First-principles data

GeZnO2 (space group R-3m) by revPBE (remark: doubtful: it includes the strain energy of another functional's geometry) → formation energy per atom -0.80 eV/atom
NdFeS₃ (space group Pm3̄m) by r²SCAN (remark: doubtful: it includes the strain energy of another functional's geometry) → formation energy per atom -1.08 eV/atom
TaTi₃Si₄ (space group Pmmm) by GGA-PBEsol → formation energy per atom -0.54 eV/atom
Sc₂InAlN₄ (space group P2/m) by GGA-PBEsol → formation energy per atom -1.26 eV/atom
PtNiGeSi (space group Pm) by r²SCAN (remark: doubtful: it includes the strain energy of another functional's geometry) → formation energy per atom -0.47 eV/atom
Y₃CCl₅ (space group P6̄2m) by r²SCAN → formation energy per atom -1.43 eV/atom
Ti₂GeO₆ (space group C222) by MACE-MPA-0 (machine-learned potential) → formation energy per atom -2.72 eV/atom
RhCuAl₂ (space group P4/mmm) by SevenNet-0 (machine-learned potential) (remark: doubtful: it relaxed to a cell whose proportions differ from the given one's by over 8%) → formation energy per atom -0.68 eV/atom
Cd3SeTe2 (space group P-3m1) by GGA-PBE → formation energy per atom -0.33 eV/atom
perovskite CaNiH₃ by GGA-PBE → formation energy per atom -0.53 eV/atom
antiperovskite ZnCNi₃ by LDA → formation energy per atom -0.10 eV/atom
HfTaNb₂N₄ (space group P4/mmm) by GGA-PBEsol → formation energy per atom -1.37 eV/atom
MoReS2Se2 (space group P-6m2) by PBE+D3(BJ) → formation energy per atom -0.55 eV/atom
Cu₂BaGeO₄ (space group P3̄m1) by r²SCAN (remark: doubtful: it includes the strain energy of another functional's geometry) → formation energy per atom -1.03 eV/atom
Hf₂S₂SeTe (space group P3m1) by rev-vdW-DF2 → formation energy per atom -1.22 eV/atom
Mn₂PtNi₅ (space group P4/mmm) by r²SCAN (remark: doubtful: it includes the strain energy of another functional's geometry) → formation energy per atom -0.27 eV/atom